DFT results

Ru (ruthenium) (space group P63/mmc), defect pair of interstitial nitrogen and off-center chlorine substituting for ruthenium, 96-site supercell, pair separation 4.41 Å, 1 common host neighbor, Cl coordinated by 4 Ru and N by 5 Ru
functional: DFT-r2SCAN
d_min(N-Ru): 1.85 angstrom